Simulation summary

[r2SCAN] Ba1 Hf1 Nb1 O6 Pb1 in I-4m2: volume = 13.9 Å³ per atom
[HSE06] P1 Rh1 Ti1 in Pnma: computed band gap = 0.00 eV
[MACE-MPA-0 (machine-learned potential)] Cu1 In1 O6 Sn2 in R3, uniaxially strained by -1% along [11-20]: volume = 12.8 Å³ per atom
[r2SCAN] Al1 Rh1 Ru1 Ti1 in F-43m, biaxial ε∥ = +2.4%, (110) plane: density = 8.105 g/cm³, mean distance to the nearest neighbour = 2.610 Å, shortest distance from Ti to its first shell of neighbours = 2.609 Å, longest distance from Ti to its first shell of neighbours = 2.687 Å, strain normal to the (110) plane = -1.666 %
[PBEsol] Br4 Na2 Sn1 in Cmmm: computed smallest direct gap = 2.711 eV
[PBEsol] Fe1 Pt3 in R-3m, using the MoPt3 cell parameters: bulk modulus = 197 GPa
[r2SCAN] In1 Mg1 Ru1 in Amm2: density = 7.812 g/cm³, mean distance to the nearest neighbour = 2.767 Å, lattice constant a = 4.415 Å, lattice constant b = 3.362 Å, lattice constant c = 13.76 Å, mean distance from the In site to its 10 nearest neighbours = 2.848 Å
[HSE06] C4 Mo1 Zr3 in I4/mmm: bulk modulus = 267 GPa
[r2SCAN] HfZr2NbO8 in I4/mmm: lattice constant a = 5.051 Å, lattice constant c = 10.10 Å, density = 7.502 g/cm³, mean distance to the nearest neighbour = 2.178 Å
[PET-OMAD-S (machine-learned potential)] La1 Li1 S1 Sr1 Te2 in Cmcm: shear modulus (Hill average) = 23.05 GPa, Young's modulus (Hill average) = 58.01 GPa, Poisson's ratio (Hill average) = 0.259, longitudinal speed of sound in a polycrystal = 3.721 km/s, transverse speed of sound in a polycrystal = 2.123 km/s, elastic Debye temperature = 230.8 K
[optPBE-vdW] Na2PtS2 in Immm, +1.6% uniaxial strain along [010], other dimensions held (remark: doubtful): mean electron effective mass = 0.43 electron masses
[HSE06] C6 Ta3 Ti2 W1 in P-3m1: formation energy = -0.71 eV per atom
[r2SCAN] La2 O7 Ti2 in C2/m: computed band gap = 4.55 eV [experiment: La2 O7 Ti2 (P21): optical gap 4.0 eV]
[optPBE-vdW] La2Ir3CuGa4 in P-4m2, +2% biaxial strain in the (110) plane: computed band gap = 0.00 eV
[r2SCAN] Au1 Mg1 Sb1 in F-43m, biaxially strained by +2% in the (001) plane, cell otherwise fixed: lowest optical phonon at the zone centre (negative if imaginary) = 106.7 cm⁻¹
[PBEsol] La2 Nb1 O8 Ta1 in C2, biaxially strained by +1.6% in the (100) plane, cell otherwise fixed (remark: doubtful): hole mass (harmonic mean over directions) = 1.923 m_e